When the gas-phase reaction TaI5 → TaI4 + I is calculated with r2SCAN-D4//PBE0-D3(BJ), the enthalpy of bond dissociation at 298 K is 184.7 kJ mol⁻¹. When the gas-phase reaction AsMe2(vinyl) → AsMe2 + vinyl is calculated with ωB97M-V//PBE0-D3(BJ) (remark: not checked against measurements), the enthalpy of bond dissociation at 298 K is 306.1 kJ mol⁻¹, the Gibbs free energy change of the reaction at 298 K and 1 bar is 253 kJ mol⁻¹, the Gibbs free energy change of the reaction at 500 K and 1 bar is 216 kJ mol⁻¹ and the Gibbs free energy change of the reaction at 700 K and 1 bar is 180 kJ mol⁻¹. We ran ωB97M-V//PBE0-D3(BJ) on the gas-phase reaction Ir(thd)(C2H4)2 → Ir(C2H4)2 + thd (thd: 2,2,6,6-tetramethyl-3,5-heptanedionato) (remark: not checked against measurements) and found that its enthalpy of bond dissociation at 298 K is 369.4 kJ mol⁻¹, its Gibbs free energy change of the reaction at 298 K and 1 bar is 298 kJ mol⁻¹, its Gibbs free energy change of the reaction at 500 K and 1 bar is 248 kJ mol⁻¹ and its Gibbs free energy change of the reaction at 700 K and 1 bar is 198 kJ mol⁻¹. We ran PBE0-D3(BJ) on the gas-phase reaction TeCl(NEt2) → TeCl + NEt2 (remark: not checked against measurements; spin-orbit coupling is treated only roughly) and found that its enthalpy of bond dissociation at 298 K is 185.8 kJ mol⁻¹ and its ΔS of reaction at T = 298 K and p = 1 bar is 167 J/(mol K). When the gas-phase reaction InMe3(PH3) → InMe3 + PH3 is calculated with r2SCAN-D4//PBE0-D3(BJ) (remark: this method missed its lab check), the enthalpy of bond dissociation at 298 K is 31.6 kJ mol⁻¹. When the gas-phase reaction VBr → V + Br is calculated with CCSD(T)//PBE0-D3(BJ) (remark: a ground state's spin is unsure; a large T1 diagnostic), the enthalpy of bond dissociation at 298 K is 345.4 kJ mol⁻¹. We ran r2SCAN-D4//PBE0-D3(BJ) on the gas-phase reaction TiCl3(NH2) → TiCl3 + NH2 (remark: not checked against measurements) and found that its enthalpy of bond dissociation at 298 K is 341.3 kJ mol⁻¹. When the gas-phase reaction Si(NMe2)3(dmae) → Si(NMe2)3 + dmae (dmae: 2-dimethylaminoethoxo) is calculated with ωB97M(2)//PBE0-D3(BJ) (remark: not checked against measurements), the enthalpy of bond dissociation at 298 K is 506.6 kJ mol⁻¹. We ran PBE0-D3(BJ) on the gas-phase reaction ZnEt2(AsH3) → ZnEt2 + AsH3 (remark: not checked against measurements; a ligand is only loosely held) and found that its enthalpy of bond dissociation at 298 K is 12.2 kJ mol⁻¹ and its ΔS of reaction at T = 298 K and p = 1 bar is 116 J/(mol K). When the gas-phase reaction WCl3(OiPr)3 → WCl3(OiPr)2 + OiPr is calculated with ωB97M(2)//PBE0-D3(BJ) (remark: not checked against measurements), the enthalpy of bond dissociation at 298 K is 316.4 kJ mol⁻¹. We ran ωB97M-V//PBE0-D3(BJ) on the gas-phase reaction VCl3(NHMe) → VCl3 + NHMe (remark: not checked against measurements; unsure, as CCSD(T) disagrees) and found that its enthalpy of bond dissociation at 298 K is 257.2 kJ mol⁻¹, its Gibbs free energy change of the reaction at 298 K and 1 bar is 206 kJ mol⁻¹, its Gibbs free energy change of the reaction at 500 K and 1 bar is 170 kJ mol⁻¹ and its Gibbs free energy change of the reaction at 700 K and 1 bar is 134 kJ mol⁻¹. When the gas-phase reaction Li(allyl) → Li + allyl is calculated with r2SCAN-D4//PBE0-D3(BJ) (remark: not checked against measurements), the enthalpy of bond dissociation at 298 K is 195.6 kJ mol⁻¹. We ran ωB97M(2)//PBE0-D3(BJ) on the gas-phase reaction GaMe2(dmae) → GaMe2 + dmae (dmae: 2-dimethylaminoethoxo) (remark: not checked against measurements) and found that its enthalpy of bond dissociation at 298 K is 472.9 kJ mol⁻¹. We ran PBE0-D3(BJ) on the gas-phase reaction GeCl2(OiPr)2 → GeCl(OiPr)2 + Cl and found that its enthalpy of bond dissociation at 298 K is 385.0 kJ mol⁻¹ and its ΔS of reaction at T = 298 K and p = 1 bar is 148 J/(mol K). We ran ωB97M-V//PBE0-D3(BJ) on the gas-phase reaction SiCl4(SMe2) → SiCl4 + Me2S (remark: not checked against measurements; a ligand is only loosely held) and found that its enthalpy of bond dissociation at 298 K is 11.6 kJ mol⁻¹, its Gibbs free energy change of the reaction at 298 K and 1 bar is -25 kJ mol⁻¹, its Gibbs free energy change of the reaction at 500 K and 1 bar is -55 kJ mol⁻¹ and its Gibbs free energy change of the reaction at 700 K and 1 bar is -85 kJ mol⁻¹. We ran r2SCAN-D4//PBE0-D3(BJ) on the gas-phase reaction Fe(CO)4(PMe3) → Fe(CO)3(PMe3) + CO (remark: this method missed its lab check; a ground state's spin is unsure) and found that its enthalpy of bond dissociation at 298 K is 210.4 kJ mol⁻¹. When the gas-phase reaction InH3(PH3) → InH3 + PH3 is calculated with r2SCAN-D4//PBE0-D3(BJ) (remark: this method missed its lab check), the enthalpy of bond dissociation at 298 K is 45.0 kJ mol⁻¹. We ran ωB97M(2)//PBE0-D3(BJ) on the gas-phase reaction PdBr → Pd + Br (remark: not checked against measurements) and found that its enthalpy of bond dissociation at 298 K is 232.7 kJ mol⁻¹. When the gas-phase reaction CoF → Co + F is calculated with CCSD(T)//PBE0-D3(BJ) (remark: a large T1 diagnostic), the enthalpy of bond dissociation at 298 K is 385.0 kJ mol⁻¹. When the gas-phase reaction Ti(SiMe3)4 → Ti(SiMe3)3 + SiMe3 is calculated with ωB97M(2)//PBE0-D3(BJ) (remark: not checked against measurements), the enthalpy of bond dissociation at 298 K is 219.5 kJ mol⁻¹. When the gas-phase reaction B(NMe2)(OH)2 → B(OH)2 + NMe2 is calculated with CCSD(T)//PBE0-D3(BJ) (remark: not checked against measurements), the enthalpy of bond dissociation at 298 K is 488.6 kJ mol⁻¹. We ran ωB97M(2)//PBE0-D3(BJ) on the gas-phase reaction AlF3(OMe2) → AlF3 + Me2O (remark: this method missed its lab check) and found that its enthalpy of bond dissociation at 298 K is 146.9 kJ mol⁻¹. We ran CCSD(T)//PBE0-D3(BJ) on the gas-phase reaction NbF4Br → NbF4 + Br (remark: not checked against measurements) and found that its enthalpy of bond dissociation at 298 K is 283.0 kJ mol⁻¹. When the gas-phase reaction SiH3(NEt2) → SiH3 + NEt2 is calculated with ωB97M-V//PBE0-D3(BJ) (remark: not checked against measurements), the enthalpy of bond dissociation at 298 K is 370.6 kJ mol⁻¹, the Gibbs free energy change of the reaction at 298 K and 1 bar is 321 kJ mol⁻¹, the Gibbs free energy change of the reaction at 500 K and 1 bar is 287 kJ mol⁻¹ and the Gibbs free energy change of the reaction at 700 K and 1 bar is 253 kJ mol⁻¹. We ran CCSD(T)//PBE0-D3(BJ) on the gas-phase reaction FeF3 → FeF2 + F and found that its enthalpy of bond dissociation at 298 K is 356.4 kJ mol⁻¹. When the gas-phase reaction SnCl2(SMe2) → SnCl2 + Me2S is calculated with ωB97M-V//PBE0-D3(BJ) (remark: not checked against measurements), the enthalpy of bond dissociation at 298 K is 81.0 kJ mol⁻¹, the Gibbs free energy change of the reaction at 298 K and 1 bar is 36 kJ mol⁻¹, the Gibbs free energy change of the reaction at 500 K and 1 bar is 3 kJ mol⁻¹ and the Gibbs free energy change of the reaction at 700 K and 1 bar is -28 kJ mol⁻¹. We ran ωB97M-V//PBE0-D3(BJ) on the gas-phase reaction Si(OMe)3(OPh) → Si(OMe)3 + OPh (remark: not checked against measurements) and found that its enthalpy of bond dissociation at 298 K is 453.5 kJ mol⁻¹, its Gibbs free energy change of the reaction at 298 K and 1 bar is 397 kJ mol⁻¹, its Gibbs free energy change of the reaction at 500 K and 1 bar is 357 kJ mol⁻¹ and its Gibbs free energy change of the reaction at 700 K and 1 bar is 317 kJ mol⁻¹. When the gas-phase reaction Al(OiPr)3 → Al(OiPr)2 + OiPr is calculated with ωB97M(2)//PBE0-D3(BJ) (remark: not checked against measurements), the enthalpy of bond dissociation at 298 K is 485.6 kJ mol⁻¹. We ran ωB97M(2)//PBE0-D3(BJ) on the gas-phase reaction NbF4(NMe2) → NbF4 + NMe2 (remark: not checked against measurements) and found that its enthalpy of bond dissociation at 298 K is 307.3 kJ mol⁻¹. When the gas-phase reaction TiCl3I → TiCl2I + Cl is calculated with ωB97M-V//PBE0-D3(BJ) (remark: unsure, as CCSD(T) disagrees), the enthalpy of bond dissociation at 298 K is 350.7 kJ mol⁻¹, the Gibbs free energy change of the reaction at 298 K and 1 bar is 307 kJ mol⁻¹, the Gibbs free energy change of the reaction at 500 K and 1 bar is 278 kJ mol⁻¹ and the Gibbs free energy change of the reaction at 700 K and 1 bar is 249 kJ mol⁻¹. When the gas-phase reaction SiF3 → SiF2 + F is calculated with r2SCAN-D4//PBE0-D3(BJ), the enthalpy of bond dissociation at 298 K is 465.3 kJ mol⁻¹. We ran r2SCAN-D4//PBE0-D3(BJ) on the gas-phase reaction Ir(acac)(chd) → Ir(acac) + chd (acac: acetylacetonato, chd: 1,3-cyclohexadiene) (remark: not checked against measurements) and found that its enthalpy of bond dissociation at 298 K is 411.5 kJ mol⁻¹.